Simulation summary

compound  symmetry  method  remark  mixing energy relative to AgBiOS and AgSbOS in the P4/nmm structure [meV/atom]
Ag2BiSbO2S2  Imma  SevenNet-l3i5+D3(BJ) (machine-learned potential)  doubtful: the cell and its end members may not have kept one structure  -17.39
Ag4Bi3SbO4S4  I4mm  SevenNet-l3i5+D3(BJ) (machine-learned potential)  doubtful: the cell and its end members may not have kept one structure  -12.59
Ag4BiSb3O4S4  I4mm  r²SCAN+D3(BJ)  doubtful: the cell and its end members may not have kept one structure  -8.711